First-principles data

Within r2SCAN meta-GGA, polar orthorhombic HfO2 (space group Pca2_1) with 6.25% of the cations replaced by Si and 6.25% by Sn (stress-free, one quasi-random Hf28Si2Sn2O64 cell) (remark: not checked against measurements; the polar phase is strongly distorted) is found to have an a-axis lattice parameter of 5.354 angstrom, a unit-cell dimension along the b axis of 4.990 angstrom and a cell length c of 5.055 angstrom.

Within DFT (PBEsol), a (110) SrTiO3/SrSnO3 perovskite SL (1 and 1 cation planes in turn, stress-free, space group P21, pseudocubic axes a ≤ b) (remark: not checked against measurements) is found to have a cell length a of 3.960 angstrom, a length of lattice vector b of 3.962 angstrom, a unit-cell dimension c of 4.006 angstrom, a formula-unit volume of 62.85 Å3, an average cation–anion–cation bond angle between linked octahedra of 161.9 deg and a largest deviation of α, β or γ from 90° of 0.2 deg.

rock salt AlN with Ti on 8.33% of the cation sites and C on 8.33% of the anion sites (stress-free, one quasi-random Al44Ti4C4N44 cell) was studied in r2SCAN+rVV10 (remark: not checked against measurements), where its a-axis lattice parameter equals 4.072 angstrom.

Within DFT-LDA, Al0.67Sc0.33N in the NaCl (B1) structure containing 4.17% magnesium and 4.17% titanium on the metal sites (stress-free, one quasi-random Al28Sc16Ti2Mg2N48 cell) (remark: not checked against measurements) is found to have an a-axis lattice parameter of 4.193 angstrom.

Within r2SCAN+rVV10, h-BN-like ZnS with 16.7% Mg substitution on the cation sublattice, layers constrained to be planar (stress-free, one quasi-random Zn40Mg8S48 cell) (remark: not checked against measurements) is found to have an a-axis lattice parameter of 3.997 angstrom and a cell length c of 5.695 angstrom.

Within r2SCAN+rVV10, planar-constrained hexagonal h-ZnO doped with Y on 12.5% of cation sites and charge-balanced by 6.25% cation vacancies (stress-free, one quasi-random Zn39Y6O48 cell) (remark: not checked against measurements) is found to have an a-axis lattice parameter of 3.451 angstrom and a cell length c of 4.454 angstrom.

vacancy-compensated La-doped zinc-blende Zn0.67Mg0.33O (La on 4.17% and vacancies on 2.08% of cation sites) (stress-free, one quasi-random Zn29Mg16La2O48 cell) was studied in DFT-LDA (remark: not checked against measurements), where its a-axis lattice parameter equals 4.525 angstrom.

Ruddlesden-Popper-type Ca5Ti4O13 (stress-free, space group Cmc21, the ideal Ruddlesden-Popper cell's axes a ≤ b) was studied in DFT (PBEsol), where its cell length a equals 3.818 angstrom, its length of lattice vector b equals 3.818 angstrom, its unit-cell dimension c equals 34.442 angstrom and its formula-unit volume equals 251.05 Å3.